First-principles data

Task: estimate the hybrid DFT (HSE06) result for Ru_C in diamond (carbon) (charge -1, spin 1/2, about C3v symmetry, nucleus: C with 4 C at 1.52 to 1.55 Å, 3.8 Å from the atom with the most spin, mean of 3 alike).
Answer: isotropic HFCC for ¹³C 43.2 MHz, dipolar ¹³C hyperfine coupling constant T (A∥ = a_iso + 2T) 2.19 MHz, Voronoi spin population of the atom 0.024 electrons, s-orbital spin population in the atom's PAW sphere 0.006 electrons and PAW-sphere p spin population of the atom 0.011 electrons

Q: What does PBEsol on HSE06 geometries give for the (Be_Si–As_Si) defect complex in 4H-carborundum (4H polytype, charge 0, spin 1/2, on the hexagonal site of Si and the quasi-cubic site of Si, about C1 symmetry, nucleus: C with 1 Be at 1.82 Å and 3 Si at 1.84 to 1.86 Å, 3.2 Å from the atom with the most spin)?
A: The isotropic HFCC for ¹³C is 7.54 MHz, the dipolar ¹³C hyperfine coupling constant T (A∥ = a_iso + 2T) is 6.66 MHz and the Voronoi spin population of the atom is 0.062 electrons.